DFT results

| compound | space group | system | theory | static dielectric constant ε0 |
|---|---|---|---|---|
| RbNa₂SbSeS₃ | Cm, no. 8 | on the lattice of CsNa2SbSeS3 | r2SCAN meta-GGA | 7.5 |
| AlInSiS | Cc, no. 9 | - | r2SCAN meta-GGA | 13.4 |
| NaInSTe | Cc, no. 9 | - | r2SCAN meta-GGA | 8.5 |
| Mg₃Zn₂Se₅ | I4̄m2, no. 119 | +3% uniaxial strain along [110] | DFT (PBEsol) | 8.5 |